First-principles data

compound	symmetry	system	method	remark	result
monoclinic Ta5Mn2	C2/m, No. 12	-	MACE-MPA-0 (machine-learned potential)	without LO-TO splitting	highest phonon wavenumber at q = 0 (without LO–TO splitting) 227 cm-1
tetragonal LaIr2Zn2	I4/mmm, No. 139	-	SCAN	doubtful: it includes the strain energy of another functional's geometry	enthalpy of formation -0.4 eV atom⁻¹
α-alane (aluminum trihydride)	-	at 20 GPa	DFT-LDA	-	me* 0.32 m_e
orthorhombic Ti6CrMn5	Cmmm, No. 65	-	DFT (PBEsol)	-	average DOS within approximately ±0.4 eV of the Fermi level 1.292 states/eV per atom; spin polarisation of the electronic states near the Fermi level -2.98 %; modulus of rigidity (Hill average) 62.90 GPa; modulus of elasticity (Hill average) 168.0 GPa; largest on-site spin moment 1.450 μ_B; Poisson's ratio νH in the Hill approximation 0.336
rhombohedral In4GaAs4P	R3m, No. 160	-	PET-OMAD-S (machine-learned potential)	-	elastic stiffness constant C44 22.96 GPa; Poisson's ratio νH in the Hill approximation 0.298; Vickers hardness HV from an empirical formula 3.981 GPa; polycrystalline longitudinal sound velocity 4.134 km/s; S-wave velocity of the polycrystalline material 2.217 km/s; Debye characteristic temperature from elastic data 246.9 K
orthorhombic In3Ga3PSb5	Pmm2, No. 25	-1.2% biaxial strain in the (001) plane	N12-SX	-	average DOS within approximately ±0.4 eV of the Fermi level 0.319 states/eV per atom
orthorhombic Pb3CdSe4	Amm2, No. 38	-	M08-SO	-	calculated band gap 2.6 eV
rhombohedral CdAg4As2	R-3m, No. 166	-	DFT (PBEsol)	-	lattice parameter a 4.639 Å; c 20.30 Å; density 9.135 g/cc; mean distance to the closest neighbouring atom 2.714 Å
W4BC	P2/c	+1.5% biaxial strain in the (100) plane	r2SCAN meta-GGA	-	longest W–neighbour distance in the first coordination sphere 2.182 Å; strain perpendicular to the (100) plane -1.247 %
hexagonal K4Na2SbBi	P-6m2, No. 187	-	r2SCAN meta-GGA	-	atomic volume 39 A^3/atom
monoclinic C6H8N2O2	P21/c, No. 14	-1% biaxial strain in the (010) plane	rVV10	-	calculated band gap 2.0 eV
orthorhombic RbHg2ScTe4	I222, No. 23	+1.5% shear strain between [010] and [100]	GLLB-SC	-	me* 0.57 m_e
monoclinic In2Ga4Te3S3	Cm, No. 8	+4.5% shear strain between [010] and [001]	HSE06+D3(BJ)	-	calculated smallest direct gap 1.858 eV
monoclinic Pd5S	C2/m, No. 12	-	HSE06 hybrid DFT	-	minimum optical phonon frequency ω_min at the Γ point (imaginary modes negative) -141.0 cm-1
monoclinic Sr2GaP2O8F2	P21/c, No. 14	-0.75% biaxial strain in the (001) plane	r2SCAN meta-GGA	-	longest Ga–neighbour distance in the first coordination sphere 1.967 Å; strain perpendicular to the (001) plane 0.655 %
orthorhombic Ru2CoAl3	Cmmm, No. 65	-	r2SCAN meta-GGA	-	lattice parameter a 4.138 Å; cell parameter along the b axis 12.41 Å; c 2.964 Å; density 7.461 g/cc; mean distance to the closest neighbouring atom 2.517 Å
CsNaCd2P2	P4mm	-	HSE06 hybrid DFT	-	density 4.351 g/cc; mean distance to the closest neighbouring atom 2.924 Å; lattice parameter a 4.406 Å; c 8.700 Å; ⟨d⟩ from the Cd site to its 4 NNs 2.724 Å
cubic Cr3Ir	Pm-3m, No. 221	-	r²SCAN+SOC	-	average DOS within approximately ±0.2 eV of the Fermi level 1.160 states/eV per atom
Co2PtCu	Pmmm	-	DFT-LDA	-	E_MCA (positive: easy axis, negative: easy plane) 0.246 meV/atom; magnetocrystalline anisotropy energy density (positive for an easy axis) 3.399 MJ/m³; μ_orb of the most magnetic element 0.080 μ_B; Poisson's ratio νH in the Hill approximation 0.307; polycrystalline longitudinal sound velocity 5.421 km/s; S-wave velocity of the polycrystalline material 2.861 km/s
As2Se3 (diarsenic triselenide)	-	2D slab	r2SCAN meta-GGA	-	calculated smallest direct gap 1.043 eV
TiHfCN	P4/mmm	-	DFT-LDA	-	enthalpy of formation -1.6 eV atom⁻¹
Al3P2As	C2/c	-	r2SCAN meta-GGA	-	average DOS within approximately ±0.4 eV of the Fermi level 0.295 states/eV per atom; relative energy E_rel (reference: Immm ordering) 0.693 meV/atom
rhombohedral CdCN2 (cadmium carbodiimide)	R-3m, No. 166	-0.8% biaxial strain in the (0001) plane	r2SCAN meta-GGA	doubtful	me* 0.69 m_e
AgCd2AlSe4	P1	-	DFT (PBEsol)	-	atomic volume 26 A^3/atom
cubic Sr4In6O12S	I-43m, No. 217	-	DFT (PBEsol)	-	me* 0.44 m_e
rhombohedral Cr3MnSe8	R-3m, No. 166	-4.5% biaxial strain in the (0001) plane	rev-vdW-DF2	-	strain perpendicular to the (0001) plane 4.666 %
C4H8N10O8	P-1	-1.6% biaxial strain in the (010) plane	HSE06+D3(BJ)	-	calculated band gap 3.7 eV
cubic BaIn3	Pm-3m, No. 221	-	PET-MAD-S 1.6 (machine-learned potential)	-	modulus of rigidity (Hill average) 19.26 GPa; modulus of elasticity (Hill average) 47.88 GPa; elastic stiffness constant C11 50.93 GPa; elastic stiffness constant C12 21.15 GPa; elastic stiffness constant C44 22.87 GPa; Poisson's ratio νH in the Hill approximation 0.243
CoB4O7	Cmcm	spins alternating (001) planes	HSE06 hybrid DFT	-	magnetization M 0.0 μ_B/atom
tetragonal FePt6Pd	P4/mmm, No. 123	-	PBEsol+SOC	-	average DOS within approximately ±0.2 eV of the Fermi level 1.092 states/eV per atom; largest on-site spin moment 3.129 μ_B; magnitude of the largest atomic orbital magnetic moment 0.092 μ_B
orthorhombic YCrFeCoC	Pmmm, No. 47	-	PET-OMat-S (machine-learned potential)	-	enthalpy of formation 0.0 eV atom⁻¹
C2N2O6S2	C2/c	-	DFT-LDA	-	calculated band gap 3.7 eV